Simulation summary

compound  symmetry  system  theory  remark  result
MnAl  Pm-3m  -1.6% biaxial strain in the (110) plane  DFT (LDA)  doubtful  strain energy 6.858 meV per atom
monoclinic K1 La2 Nb1 O6  C2/m  biaxial ε∥ = +1.5%, (010) plane  PET-OMat-S (machine-learned potential)  -  strain energy 3.844 meV per atom; average in-plane stress (tensile positive) 2.406 GPa
tetragonal Be1 Te4 Zn3  P-4m2  +2.4% (100) biaxial strain, out-of-plane dimension fixed  DFT-r2SCAN  -  strain energy 11.60 meV per atom; average in-plane stress (tensile positive) 2.717 GPa
tetragonal Hg1 Na2 S4 Si1  I-42m  -4.5% uniaxial strain parallel to [110]  DFT-r2SCAN  -  strain energy 10.13 meV per atom; uniaxial stress (tension positive) -2.967 GPa
beta-TeO3  -  biaxial ε∥ = +1.2%, (0001) plane  PET-OMat-S (machine-learned potential)  -  strain energy 1.423 meV per atom; average in-plane stress (tensile positive) 1.555 GPa
tetragonal Ag1 Ga2 Li1 Te4  I-4  +1.2% uniaxial strain parallel to [110]  DFT-PBEsol  -  strain energy 0.525 meV per atom; uniaxial stress (tension positive) 0.473 GPa
Sr2H4SeS3  Cm  -3% uniaxial strain along [001], other dimensions held  PET-OMat-S+D3(BJ) (machine-learned potential)  -  strain energy 2.315 meV per atom; uniaxial stress (tension positive) -1.138 GPa
hexagonal Ac1 Cs1 Se2  P6_3/mmc  biaxial ε∥ = +0.8%, (11-20) plane  optB86b-vdW  -  strain energy 0.814 meV per atom; average in-plane stress (tensile positive) 0.451 GPa
monoclinic NiP2  C2/c  biaxial ε∥ = +3%, (010) plane  DFT-r2SCAN  -  strain energy 20.66 meV per atom; average in-plane stress (tensile positive) 7.309 GPa
tetragonal As1 Nb1  I4_1md  biaxial ε∥ = -1.2%, (100) plane  PET-MAD-S 1.6 (machine-learned potential)  -  strain energy 3.569 meV per atom; average in-plane stress (tensile positive) -2.818 GPa
Cs2SrCdCl6  Fm-3m  -1.6% biaxial strain in the (110) plane  DFT-r2SCAN  -  strain energy 2.529 meV per atom; average in-plane stress (tensile positive) -0.800 GPa
rhombohedral perovskite LaAlO3  -  +1.6% uniaxial strain parallel to [0001]  PET-OMAD-S (machine-learned potential)  -  strain energy 3.343 meV per atom; uniaxial stress (tension positive) 5.584 GPa